{"compound": "HfSi2", "space_group": "Cmcm", "system": "stoichiometric crystal", "method": "PBEsol + transition-state theory with r2SCAN vibrations", "remark": "the same calculation in r2SCAN missed its lab check on diffusion in compounds; a lower path may exist", "local Arrhenius slope −kB ∂ln D/∂(1/T) at 300 °C for net-transport, non-tracer D of Hf along c [eV]": 4.09, "log₁₀(Dc / cm² s⁻¹) for net Hf transport at 100 °C (non-tracer)": -56.1, "log₁₀(Dc / cm² s⁻¹) for net Hf transport at 300 °C (non-tracer)": -36.8, "log₁₀(Dc / cm² s⁻¹) for net Hf transport at 400 °C (non-tracer)": -31.5}
{"compound": "HfSi", "space_group": "No. 62", "system": "0.2 atomic percent excess hafnium", "method": "PBEsol + transition-state theory with r2SCAN vibrations", "remark": "the same calculation in r2SCAN missed its lab check on diffusion in compounds; a lower path may exist", "local Arrhenius slope −kB ∂ln D/∂(1/T) at 300 °C for net-transport, non-tracer D of Hf along c [eV]": 3.53, "log₁₀(Dc / cm² s⁻¹) for net Hf transport at 100 °C (non-tracer)": -51.2, "log₁₀(Dc / cm² s⁻¹) for net Hf transport at 300 °C (non-tracer)": -34.5, "log₁₀(Dc / cm² s⁻¹) for net Hf transport at 400 °C (non-tracer)": -29.9}
{"compound": "Hf2Si", "space_group": "No. 140", "system": "0.2 atomic percent excess hafnium", "method": "PBEsol + transition-state theory with r2SCAN vibrations", "remark": "the same calculation in r2SCAN missed its lab check on diffusion in compounds; a lower path may exist", "Ea(Hf, ⊥ c, 300 °C) for net transport, non-tracer [eV]": 5.70, "log10 D of Hf (D in cm²/s, net transport, not tracer) at 100 °C, perpendicular to the c axis": -79.4, "log10 D of Hf (D in cm²/s, net transport, not tracer) at 300 °C, perpendicular to the c axis": -52.5, "log10 D of Hf (D in cm²/s, net transport, not tracer) at 400 °C, perpendicular to the c axis": -45.1}
{"compound": "HfAl", "space_group": "No. 63", "system": "0.2 atomic percent excess aluminum", "method": "PBEsol + transition-state theory with r2SCAN vibrations", "remark": "the same calculation in r2SCAN missed its lab check on diffusion in compounds; a lower path may exist", "Ea of the net-transport (non-tracer) diffusivity of Hf along b at 300 °C [eV]": 4.12, "log10 of the mass-transport (non-tracer) diffusion coefficient of Hf along the b axis in cm²/s at 100 °C": -57.7, "log10 of the mass-transport (non-tracer) diffusion coefficient of Hf along the b axis in cm²/s at 300 °C": -38.5, "log10 of the mass-transport (non-tracer) diffusion coefficient of Hf along the b axis in cm²/s at 400 °C": -33.1}